Simulation summary

At the transition-state theory on PBEsol with r2SCAN+rVV10's prefactor level, an Ir monomer at a close-packed step on Cu(100) (remark: the same calculation in r2SCAN+rVV10 missed its lab check on barriers; the adatom is metastable, as it's lower once it enters or rearranges the surface; the prefactor is assumed, and may be tenfold off) shows a rate per path of descending the step by exchange (25 °C) of 40000 s⁻¹, a rate per path of descending the step by exchange (100 °C) of 1.5e+06 s⁻¹, a rate per path of descending the step by exchange (250 °C) of 9.7e+07 s⁻¹ and a rate per path of descending the step by exchange (400 °C) of 9.7e+08 s⁻¹. According to r2SCAN + Boltzmann transport with a constant mean free path, La₂PBr₂ in P3̄m1 (r2SCAN structure) (remark: this method missed its lab check; without dispersion, so weakly bound layers or chains may lie too far apart; so anisotropic that a polycrystal's value can lie far from the mean; numerically unsure, as it hardly conducts in one direction) has an apparent carrier density from the size of the mean Hall coefficient at 295 K of 1.02 ×10²² cm⁻³. At the rev-vdW-DF2 level, zinc adatom on zinc-precovered iridium (111) (15.5 × 10¹⁴ preadsorbed atoms/cm²) (1.03 nm² cell) shows a net Bader charge on the adsorbate of 0.05 e, a work function change on adsorption of -0.27 eV and a highest harmonic wavenumber of the adsorbate of 99 cm-1. According to RPBE//rev-vdW-DF2, Ti(CH3CH(CH3)O)3 adsorbed on Si-terminated C54-TiSi2(111) (remark: the same calculation in rev-vdW-DF2 missed its lab check) has a formation energy (against Ti(s), CH4(g), H2O(g) and H2(g)) of 4.63 eV. According to r2SCAN+rVV10, monoclinic P21/c HfO₂ with 9.38% cation-site Cd doping and 4.69% of O sites vacant for charge compensation (stress-free, one quasi-random Hf29Cd3O61 cell) (remark: not checked against measurements) has a mean optical permittivity of 4.51. At the HSE06 on r2SCAN geometries level, a Ga atom (bonded to 4 O; 3.51 Å from the defect) at interstitial H (charge -1; as a hydroxyl; nearest metals Ga at 2.5 Å, Ga at 2.6 Å, Zn at 2.6 Å, In at 2.7 Å and Ga at 2.8 Å) in amorphous InGaZnO4 (cooled at 270 K/ps) (remark: such values missed their lab check; a learned potential made the glass; it may ionize in a larger cell; metals trap two of the electrons, and in HSE06 such forms are almost never as stable as charge +1; includes a lasting rearrangement of the glass; the sign means little, as η is near 1) shows a quadrupole coupling C_Q of ⁷¹Ga of -18.6 MHz. At the r²SCAN level, an In atom (bonded to 6 O at 2.11 to 2.45 Å) in amorphous oxide of In and Ga in the atomic ratio 3:1 (defect-free, quenched sample 4) (remark: such values missed their lab check, which had only other elements; a learned potential made the glass) shows a quadrupole coupling C_Q of ¹¹⁵In of -120 MHz and a field-gradient asymmetry η of 0.75. According to transition-state theory on rev-vdW-DF2//r2SCAN+rVV10, the reaction [C2H3O2]* + AlMe2(OiPr) → Me* + [C2H3O2]AlMe(OiPr) (AlMe2(OiPr) = isopropoxodimethylaluminium) at a full inhibitor layer of acetic acid (bound by AcOH + OH* → C2H3O2* + H2O; 3.4 per nm²) on amorphous SiO₂ film surface with an areal OH density of 4.1/nm² (1.45 nm² cell, gas at 10 Pa) (remark: not checked against measurements; an unconfirmed saddle; one patch of a glass that a learned potential made; the slab has a lower form; with estimated vibrations) has a log10 of the rate constant of the reaction from the adsorbed state in s⁻¹ (250 °C) of -3.1. At the HSE level, oxygen vacancy with incorporated fluorine near the interface between amorphous HfO₂ and the amorphous SiO₂ beneath it (0.3 Å into the amorphous HfO2 from interface 1) (remark: one site in one model) shows a net spin moment (charge state 0) of 1 μB, a length of the F atom's shortest bond, to Hf (charge state 0) of 2.074 Å, an intrinsic atomic orbital (IAO) charge of the F atom (charge state 0) of -0.49 e and a largest Hirshfeld spin of one atom, on Si (charge state 0) of 0.52 μB. According to transition-state theory on RPBE//r2SCAN+rVV10, the etch step *NbOF2 + *F → NbOF3(g) (the Nb is an adatom, and takes F from the terrace) on Nb(110) with 7.3 F per nm² on its terrace (1.23 nm² cell) (remark: not checked against measurements; a higher saddle may lie on the way; the products lie above the transition state) has a log10 of the rate constant of crossing the barrier in s⁻¹ (25 °C) of 6.9, a log10 of the rate constant of crossing the barrier in s⁻¹ (250 °C) of 9.3 and a log10 of the rate constant of crossing the barrier in s⁻¹ (600 °C) of 10.5. According to a mean-field microkinetic model on r2SCAN+rVV10//rev-vdW-DF2 (worse than guessing on published processes), thermal ALD of RuSi on Ru/Si-terminated CsCl-type RuSi(110) from Ru(acac)3, then SiHCl3, then H2 (doses: 10 Pa for 2 s then 100 Pa for 10 s then 100 Pa for 10 s, with 5 s purges, acac: acetylacetonate) (remark: this model missed its lab check; the model has no sink for the precursor's carbon, so any that stays limits growth; some by-products' volatility is assumed; saturation is unsure, as dense layers rebuild the surface; self-limited growth, with solid SiO2 favoured; the amount may depend on the film's assumed reach) has a net Ru growth per cycle (400 °C) of 0.28 atoms/nm² and a net Si growth per cycle (400 °C) of 0.40 atoms/nm². According to GGA-PBEsol, rock-salt MgO with 2 Be for Mg in 16 formula units (one quasi-random cell, stress-free, space group Cm, pseudocubic axes a ≤ b ≤ c) (remark: not checked against measurements; includes local shifts around the defects) has a mean polar displacement of Mg along a of 0.027 Å, a mean polar displacement of Mg along b of 0.027 Å, a mean polar displacement of Mg along c of 0.012 Å and an ionic polarization from formal charges of 19.2 μC/cm². At the optB88-vdW on rev-vdW-DF2 geometries level, an ordered monolayer of the thiol C2H6S (R-SH → RS* + ½ H2, R = ethyl) on clean TiN(100) (remark: this kind of calculation missed its lab check) shows a packing density with the lowest energy per molecule (out of 3.2, 3.74 and 4.48) of 4.48 molecules/nm². According to LC-ωPBE-D3(BJ)/SMD//B3LYP-D4, the Si-O bond-breaking step in PSG wet etching by aqueous HF (cluster model Si(OH)₃-OPO(OH)₂) (3 further explicit waters, etchant at 1 mol/L, associative path) (remark: this method missed its lab check; the change with temperature is unreliable) has a log10 of the Eyring rate per bond in s⁻¹ (80 °C, 1 mol/L of etchant) of 7.0. At the harmonic transition-state theory on r2SCAN+rVV10//rev-vdW-DF2 level, the reaction TiCpCl2* + Al(CH3)2Cl2* → Ti(CH3)CpCl2* + Al(CH3)Cl2* on Al-terminated Al3Ti(110) (remark: the same calculation in rev-vdW-DF2 missed its lab check on barriers; only an estimate, as no saddle converged; further bonds break past the saddle) shows a log10 of the backward rate constant in s⁻¹ (300 °C, per site at unit coverages) of -2.3. At the a collision-limit estimate on PBE0-D3(BJ) level, the gas-phase reaction Ir(allyl)(CO)2 → Ir(CO)2 + allyl (remark: not checked against measurements; spin-orbit coupling is treated only roughly) shows a log10 of an upper bound on the high-pressure rate constant in s⁻¹ (200 °C) of -17.8, a log10 of an upper bound on the high-pressure rate constant in s⁻¹ (300 °C) of -11.4 and a log10 of an upper bound on the high-pressure rate constant in s⁻¹ (400 °C) of -6.9. At the ωB97M-V//ωB97X-D3(BJ) level, the electron-attachment-induced cleavage of vapor-phase SbO(OH) into neutral Sb(OH) and the atomic oxygen anion (remark: not checked against measurements) shows a thermochemical threshold energy at 0 K of 3.24 eV. According to HSE06 ΔSCF on r2SCAN geometries, the V_{W}–V_{W} pair in 2H-WSe₂ (2H polytype, at the measured lattice, charge 0, atom: Se with 2 Se at 2.49 to 2.59 Å and 1 W at 2.51 Å, bonded to the defect's own Se) (remark: such values missed their lab check, which had only other elements) has a core-level Se 3d binding-energy shift (relative to the perfect crystal) of 0.27 eV. According to r2SCAN+rVV10//rev-vdW-DF2, an adlayer of atomic C on Si-terminated NbSi2(10-12) (1.53 nm² cell) (remark: not checked against measurements) has a mean formation energy per adsorbate (0.7 per nm², against CH4(g) and H2(g)) of 2.01 eV. At the HSE06 on r2SCAN+rVV10 geometries level, a free-standing HfO₂ slab (parent phase: polar orthorhombic Pca21, orientation: (011), cation layers: 4) (polar axis c, bare) (remark: not checked against measurements; includes the effect of the field from its faces' net charge; it may have no barrier to the lower form; only metastable) shows an excess energy per surface area (mean of both faces, relative to the crystal) of 1.712 J/m² and an energy relative to the bulk monoclinic (P21/c) phase of 1064.7 meV per cation. At the HISS + transition-state theory with a kT/h prefactor level, a regular Si-O bond near the interface of HfO2/SiO2 on Si0.75Ge0.25(001) strained to Si (0.5 Å into the amorphous SiO2 from interface 1, the upper (001) face of Si0.75Ge0.25 against SiO2, total charge 0, reaction: Si-O + NH3 → Si-NH2 + H-O) (remark: one path at one site in one model; may include a change elsewhere in the stack; the products have a lower arrangement; not checked against measurements) shows a log10 of the zero-point-corrected reverse rate per second (at 125 °C) of 5.6 and a log10 of the zero-point-corrected reverse rate per second (at 400 °C) of 8.8. At the HSE level, Re on C's site in 4H-SiC in P63mc (on the 2a site with 4 Si neighbours at a mean 1.89 Å, with the pure elements as reservoirs) (remark: a hybrid suits this metal reservoir poorly; not checked against measurements) shows a formation energy with Fermi level at valence band top (charge -1) of 10.35 eV. According to CCSD(T)//ωB97X-D3(BJ), the electron-attachment-induced cleavage of vapor-phase NbBr₂ into neutral NbBr and the atomic bromine anion (remark: not checked against measurements) has a thermochemical threshold energy at 0 K of 1.18 eV. According to HSE, the Al_{N} defect in 2H-AlN (charge +3, spin 1/2, about C1 symmetry, nucleus: N with 4 Al at 1.81 to 1.89 Å, 3.07 Å from the atom with the most spin) (remark: this charge is never the stable one) has a net p spin on the atom (in its PAW sphere) of 0.039 electrons.